Formula, Symmetry, System, Functional, Remark, Result
intermetallic Y6Ru4ZnCd, "P4/mmm, no. 123", "m/n superlattice, m = 1, n = 1", SCAN, "doubtful: differences from other cells or methods may come from unequal k-meshes, smearings or other settings", electronic density of states near the Fermi level (within about 0.4 eV) 0.601 states/eV per atom
Sn, P6/mmm, -, rSCAN, -, electronic density of states near the Fermi level (within about 0.4 eV) 0.457 states/eV per atom
intermetallic ZrTiTa2Co2, "Cmme, no. 67", "m/n superlattice, m = 2, n = 2", DFT-PBEsol, -, electronic density of states near the Fermi level (within about 0.4 eV) 1.109 states/eV per atom
hafnium nickel germanide (HfNiGe), "P-6m2, no. 187", -, WC, -, electronic density of states near the Fermi level (within about 0.4 eV) 0.502 states/eV per atom
intermetallic PtMn4, "I4/m, no. 87", -, TPSS, not the ground state; doubtful, electronic density of states near the Fermi level (within about 0.4 eV) 1.436 states/eV per atom
intermetallic CrIr, "Pmma, no. 51", -, TM, -, electronic density of states near the Fermi level (within about 0.4 eV) 0.933 states/eV per atom
HfTiRhAu3, P4mm, 1 + 1 superlattice, DFT (LDA), -, electronic density of states near the Fermi level (within about 0.4 eV) 0.618 states/eV per atom
cubic Laves phase LaAl2, -, -, WC, -, electronic density of states near the Fermi level (within about 0.4 eV) 0.607 states/eV per atom
Nb3TaTiMo2, R-3m, 2 + 2 superlattice, HISS, -, electronic density of states near the Fermi level (within about 0.4 eV) 0.751 states/eV per atom
AgCuAuI2Br2, "P-4, no. 81", "m/n superlattice, m = 2, n = 2", GFN1-xTB (tight binding), doubtful: it relaxed to a cell whose proportions differ from the given one's by over 8%, electronic density of states near the Fermi level (within about 0.4 eV) 1.429 states/eV per atom
intermetallic Pt2NiGa, "I4/mmm, no. 139", -, HSE03, -, electronic density of states near the Fermi level (within about 0.4 eV) 0.392 states/eV per atom; spin polarization P close to the Fermi level -56.15 %; maximum local spin moment 1.197 μB
VCrN, P31m, 1 + 1 superlattice, DFT-r2SCAN, -, electronic density of states near the Fermi level (within about 0.4 eV) 0.869 states/eV per atom
HfSnTe4, P3m1, 1 + 1 superlattice, DFT-PBEsol, -, electronic density of states near the Fermi level (within about 0.4 eV) 0.410 states/eV per atom
TaNbS, P4mm, 1 + 1 superlattice, r2SCAN+D3(BJ), -, electronic density of states near the Fermi level (within about 0.4 eV) 0.503 states/eV per atom
Hf2Ru2SiGe, "P-6m2, no. 187", "m/n superlattice, m = 2, n = 2", AM05, -, electronic density of states near the Fermi level (within about 0.4 eV) 0.658 states/eV per atom
Ba4ZnCd, P4/mmm, 1 + 1 superlattice, PBEsol+D3(BJ), -, electronic density of states near the Fermi level (within about 0.4 eV) 1.023 states/eV per atom
Zr4SiGe, P4/nbm, 1 + 1 superlattice, WC, -, electronic density of states near the Fermi level (within about 0.4 eV) 0.586 states/eV per atom
lithium cobalt silicide (LiCo2Si), "Fm-3m, no. 225", -, LDA (VWN), -, electronic density of states near the Fermi level (within about 0.4 eV) 0.765 states/eV per atom
titanium manganese boride (TiMn2B), "Cmcm, no. 63", -, DFT-r2SCAN, -, electronic density of states near the Fermi level (within about 0.4 eV) 0.650 states/eV per atom; spin polarization P close to the Fermi level 21.19 %; maximum local spin moment 1.001 μB
yttrium germanide (YGe3), "Cmcm, no. 63", -, TASK, -, electronic density of states near the Fermi level (within about 0.4 eV) 0.271 states/eV per atom
cubic perovskite BaNbO3, -, -, DFT-r2SCAN, -, electronic density of states near the Fermi level (within about 0.4 eV) 0.252 states/eV per atom
cobalt palladium silicide (CoPdSi2), "P2_1/m, no. 11", "m/n superlattice, m = 1, n = 1", SCAN, -, electronic density of states near the Fermi level (within about 0.4 eV) 0.266 states/eV per atom
1T-VSeS, P3m1, 1 + 1 superlattice, rev-vdW-DF2, -, electronic density of states near the Fermi level (within about 0.4 eV) 0.674 states/eV per atom
Ba2Mg4CoPt, Amm2, 1 + 1 superlattice, PBEsol+SOC, -, electronic density of states near the Fermi level (within about 0.4 eV) 0.794 states/eV per atom; maximum local spin moment 0.353 μB; maximum absolute local orbital moment 0.036 μB
intermetallic Mo2IrCo, "P4/mmm, no. 123", -, DFT (LDA), -, electronic density of states near the Fermi level (within about 0.4 eV) 0.744 states/eV per atom
intermetallic Ca4Zn2Al, "R-3m, no. 166", -, DFT-r2SCAN, -, electronic density of states near the Fermi level (within about 0.4 eV) 0.629 states/eV per atom
intermetallic Ta2Mo3W3, "Pmmm, no. 47", "m/n superlattice, m = 1, n = 1", DFT-PBEsol, -, electronic density of states near the Fermi level (within about 0.4 eV) 0.434 states/eV per atom; arithmetic mean of the Voigt and Reuss shear moduli 123.4 GPa; VRH Young's modulus 322.7 GPa; Poisson's ratio (Voigt–Reuss–Hill average) 0.307; longitudinal wave speed cL in a polycrystal 5.327 km/s; polycrystalline transverse sound velocity 2.808 km/s
intermetallic SrCaAu2Bi2, "P3m1, no. 156", "m/n superlattice, m = 1, n = 1", DFT-PBEsol, -, electronic density of states near the Fermi level (within about 0.4 eV) 0.193 states/eV per atom
LaTeO, "Cmce, no. 64", -, DFT-PBEsol, -, electronic density of states near the Fermi level (within about 0.4 eV) 0.211 states/eV per atom
BaLa2Co, R3m, -, HISS, -, electronic density of states near the Fermi level (within about 0.4 eV) 0.835 states/eV per atom
intermetallic CuPtAl3, "P2/c, no. 13", "m/n superlattice, m = 2, n = 2", DFT (LDA), "doubtful: the k-mesh, or the interpolation on it, may be too coarse", electronic density of states near the Fermi level (within about 0.4 eV) 0.190 states/eV per atom
intermetallic CoCuAuNi2, "P4mm, no. 99", "m/n superlattice, m = 1, n = 1", DFT (LDA), -, electronic density of states near the Fermi level (within about 0.4 eV) 1.154 states/eV per atom; spin polarization P close to the Fermi level -47.05 %; maximum local spin moment 1.645 μB